First-principles data

WNbTaC₃ (space group #156), -2.25% [0001] uniaxial strain | r²SCAN | electronic DOS in a window of about ±0.2 eV centered on the Fermi energy: 0.370 states/eV per atom | strain energy per atom: 7.353 meV/atom | uniaxial stress (tension positive): -9.913 GPa
B2 FeCo (space group Pm-3m) | DFT-LDA | electronic DOS in a window of about ±0.2 eV centered on the Fermi energy: 0.818 states/eV per atom | average band velocity magnitude at E_F: 3.503 10⁵ m/s | spin polarization P close to the Fermi level: -59.52 % | maximum site-projected spin moment: 2.699 μ_B [experiment: ordered moment = 3 μB (CuZn type, for Fe, ordered state)]
Ta3W2Ru5 (space group P4/mmm) | revTPSS | electronic DOS in a window of about ±0.2 eV centered on the Fermi energy: 1.016 states/eV per atom
AlAg (space group #164) | r2SCAN+rVV10 | electronic DOS in a window of about ±0.2 eV centered on the Fermi energy: 0.255 states/eV per atom
Al₂Ru₄NbTi (space group #166), (0001) biaxial strain, ε = +0.5% | r2SCAN+rVV10 | electronic DOS in a window of about ±0.2 eV centered on the Fermi energy: 0.543 states/eV per atom
Cu3In3N2Bi2 (space group P4mm) | vdW-DF-cx | electronic DOS in a window of about ±0.2 eV centered on the Fermi energy: 0.441 states/eV per atom
TiSi (space group Cmmm), at 7.5 GPa | WC | electronic DOS in a window of about ±0.2 eV centered on the Fermi energy: 0.496 states/eV per atom
VZrHf₂N₄ (space group #65) | GGA-PBEsol | electronic DOS in a window of about ±0.2 eV centered on the Fermi energy: 0.388 states/eV per atom | spin polarization P close to the Fermi level: 6.30 % | maximum site-projected spin moment: 0.885 μ_B
Sn₂Cu₂Ni₃Co (space group #6) | GGA-PBEsol | electronic DOS in a window of about ±0.2 eV centered on the Fermi energy: 0.708 states/eV per atom | spin polarization P close to the Fermi level: -11.68 %
AlAgLi₂ (space group #216) | rev-vdW-DF2 | electronic DOS in a window of about ±0.2 eV centered on the Fermi energy: 0.321 states/eV per atom | average band velocity magnitude at E_F: 10.07 10⁵ m/s
VNb₂Hf₂N₅ (space group #139) | PW91 (remark: doubtful: the cells may be in different spin or electronic states, so their differences needn't come from the stated change) | electronic DOS in a window of about ±0.2 eV centered on the Fermi energy: 0.410 states/eV per atom
ordered ZnS₀.₆Te₀.₄ (space group #139), fixed Sn₅S₃Te₂ cell | DFT-LDA (remark: doubtful: the k-mesh, or the interpolation on it, may be too coarse) | electronic DOS in a window of about ±0.2 eV centered on the Fermi energy: 0.308 states/eV per atom
ordered LaW₀.₅Mo₀.₅N₃ (space group #25), P = 2.5 GPa | GGA-PBE | electronic DOS in a window of about ±0.2 eV centered on the Fermi energy: 0.090 states/eV per atom
delta′-NbN, (10-10) in-plane biaxial strain of -3%, no out-of-plane cell relaxation | GGA-PBEsol | electronic DOS in a window of about ±0.2 eV centered on the Fermi energy: 0.193 states/eV per atom | average band velocity magnitude at E_F: 5.350 10⁵ m/s | strain energy per atom: 53.19 meV/atom | mean in-plane normal stress in the tension-positive convention: -28.69 GPa
Sn₂Al₂Ba₃ (space group #71), (001) biaxial strain, ε = +1.6% | r²SCAN | electronic DOS in a window of about ±0.2 eV centered on the Fermi energy: 0.319 states/eV per atom | strain energy per atom: 3.756 meV/atom | mean in-plane normal stress in the tension-positive convention: 1.112 GPa
WNbSSe₃ (space group #156), (0001) biaxial strain, ε = +2% | vdW-DF | electronic DOS in a window of about ±0.2 eV centered on the Fermi energy: 0.527 states/eV per atom
ordered PtNiSi₀.₅Ge₁.₅ (space group #6) | GGA-PBEsol | electronic DOS in a window of about ±0.2 eV centered on the Fermi energy: 0.347 states/eV per atom
NiCoFe₂ (space group #123), +0.5% [001] uniaxial strain | DFT-LDA | electronic DOS in a window of about ±0.2 eV centered on the Fermi energy: 1.169 states/eV per atom | average band velocity magnitude at E_F: 2.355 10⁵ m/s | spin polarization P close to the Fermi level: -74.33 % | maximum site-projected spin moment: 2.587 μ_B | strain energy per atom: 0.123 meV/atom | uniaxial stress (tension positive): 0.602 GPa
SnSSe (space group #186) | PBE+D3(BJ) | electronic DOS in a window of about ±0.2 eV centered on the Fermi energy: 0.389 states/eV per atom
PdTiZr₂Si₄ (space group #6), (010) biaxial strain, ε = +2.4% | GGA-PBEsol | electronic DOS in a window of about ±0.2 eV centered on the Fermi energy: 0.627 states/eV per atom | strain energy per atom: 9.998 meV/atom | mean in-plane normal stress in the tension-positive convention: 4.197 GPa
Al₂Ba₃Si₂ (space group #71), (100) biaxial strain, ε = +3% | GGA-PBEsol | electronic DOS in a window of about ±0.2 eV centered on the Fermi energy: 0.516 states/eV per atom | strain energy per atom: 13.02 meV/atom | mean in-plane normal stress in the tension-positive convention: 2.172 GPa
TaHfSi (space group #38), +3% [010] uniaxial strain | GGA-PBEsol | electronic DOS in a window of about ±0.2 eV centered on the Fermi energy: 0.726 states/eV per atom
Ge₅Si₂C₃ (space group #160), applied [0001]–[11-20] shear of +2.4% | r²SCAN | electronic DOS in a window of about ±0.2 eV centered on the Fermi energy: 0.162 states/eV per atom
InScBaSi₂ (space group #65), (001) biaxial strain, ε = -1.2% | r²SCAN | electronic DOS in a window of about ±0.2 eV centered on the Fermi energy: 0.477 states/eV per atom
Rb (space group #229) | r²SCAN | electronic DOS in a window of about ±0.2 eV centered on the Fermi energy: 0.820 states/eV per atom | average band velocity magnitude at E_F: 8.241 10⁵ m/s | modulus of rigidity (Hill average): 1.00 GPa | E_Hill: 2.67 GPa | C11: 3.16 GPa | C12: 2.40 GPa [experiment: shear modulus = 0.91 GPa (bcc, 298 K, annealed), Young's modulus = 2.35 GPa (bcc, 298 K), C11 = 2.96 GPa (cubic, single crystal, 170 K), C12 = 2.5 GPa (bcc, 298 K)]
PbSiGe₂ (space group #25) | rSCAN (remark: doubtful) | electronic DOS in a window of about ±0.2 eV centered on the Fermi energy: 0.044 states/eV per atom
C54 TiSi₂ | GGA-PBE | electronic DOS in a window of about ±0.2 eV centered on the Fermi energy: 0.377 states/eV per atom
CrFeB8 (space group P2/m), -2.4% biaxial strain in the (001) plane | DFT-LDA (remark: doubtful: the average over energy may be far from the value at the Fermi level itself, and can even change the other way) | electronic DOS in a window of about ±0.2 eV centered on the Fermi energy: 0.259 states/eV per atom
Os₂BSb (space group #4) | RPBE | electronic DOS in a window of about ±0.2 eV centered on the Fermi energy: 0.748 states/eV per atom
VBiTe₄ (space group #12) | GGA-PBE | electronic DOS in a window of about ±0.2 eV centered on the Fermi energy: 0.831 states/eV per atom | spin polarization P close to the Fermi level: 42.07 % | maximum site-projected spin moment: 1.423 μ_B
ZrVWC2 (space group R3m) | vdW-DF-cx | electronic DOS in a window of about ±0.2 eV centered on the Fermi energy: 0.329 states/eV per atom
MoNbAs₂ (space group #25) | GGA-PBE | electronic DOS in a window of about ±0.2 eV centered on the Fermi energy: 0.426 states/eV per atom | average band velocity magnitude at E_F: 4.004 10⁵ m/s